First-principles data

1. bare RuAl(110) surface, surface Al atom (bonded to 6 Ru and 3 Al, and to C and 2 Co of the adsorbate; level with the adsorbate-free surface's top heavy atom) beside intact adsorbed dicobalt hexacarbonyl tert-butylacetylene, coverage 1.00 per nm²: r2SCAN ΔSCF on r2SCAN+rVV10 geometries (remark: its lab check passed, but had no case like this; partly dissociated, with a bond stretched by over 18%; at best metastable, as a reacted form is lower) core-level Al 2p3/2 binding-energy shift (relative to the substrate's own line) 0.49 eV, initial-state part of the Al 2p3/2 shift (relative to the substrate's own line) 0.46 eV, final-state (screening) part of the Al 2p3/2 shift (relative to the substrate's own line) 0.03 eV
2. AlN(10-10) with one NH<sub>2</sub> on each surface Al atom and one H on each surface N atom, surface Al atom (bonded to 3 N, and to F of the adsorbate; 1.8 Å below the adsorbate-free surface's top heavy atom) beside reacted WF6 (split into F5H2NW (with NH2 from the slab, on N) and F (on Al)), coverage 1.08 per nm²: HSE06 ΔSCF on r2SCAN+rVV10 geometries (remark: its lab check passed, but had no case like this; other products may be lower) core-level Al 2p3/2 binding-energy shift (relative to the substrate's own line) 0.36 eV
3. hydroxylated α-Al<sub>2</sub>O<sub>3</sub>(1-102) (4.1 terminal OH/nm², 4.1 bridging OH/nm²), surface Al atom (bonded to 5 O, and to S of the adsorbate; 1.6 Å below the adsorbate-free surface's top heavy atom) beside reacted H2S (split into SH (on Al) and H (on O)), coverage 0.82 per nm²: PBEsol ΔSCF on r2SCAN+rVV10 geometries (remark: its lab check passed, but had no case like this; other products may be lower) core-level Al 2p3/2 binding-energy shift (relative to the substrate's own line) 0.21 eV
4. wurtzite ZnO(10-10) face after fluorination to 11.9 F atoms per nm², Al atom (in C2H6Al; bonded to 2 C, and to F and O of the surface) of reacted AlMe2Cl (split into C2H6Al (on F, O and Zn) and Cl (on Zn)), coverage 0.75 per nm²: HSE06 ΔSCF on r2SCAN+rVV10 geometries (remark: not checked against measurements; the surface is metastable, as it has a lower form; other products may be lower) core-level Al 2p3/2 binding-energy shift (relative to Al bonded to 2 C and Cl in gaseous AlMe2Cl) -0.38 eV
5. adsorbate-free Ge(100) with buckled Ge-Ge dimers in a p(2×2) arrangement, Al atom (bonded to 2 C and Cl, and to Ge of the surface) of intact adsorbed AlMe2Cl, coverage 0.78 per nm²: PBEsol ΔSCF on r2SCAN+rVV10 geometries (remark: not checked against measurements; at best metastable, as a reacted form is lower) core-level Al 2p3/2 binding-energy shift (relative to Al bonded to 2 C and Cl in gaseous AlMe2Cl) -2.78 eV
6. hydroxylated hexagonal La<sub>2</sub>O<sub>3</sub>(0001) (10.0 OH/nm²), Al atom (in C4H10Al; bonded to 2 C, and to 2 O of the surface) of the adsorbed product of the step O-H* + AlEt3 → O-AlEt2* + C2H6, coverage 0.83 per nm²: r2SCAN ΔSCF on r2SCAN+rVV10 geometries (remark: not checked against measurements; one of several forms of this termination; the surface is metastable, as it has a lower form; the product may have lower forms; a little less sure, as it converged slowly) core-level Al 2p3/2 binding-energy shift (relative to Al bonded to 3 C in gaseous AlEt3) -2.65 eV, final-state (screening) part of the Al 2p3/2 shift (relative to Al bonded to 3 C in gaseous AlEt3) -1.15 eV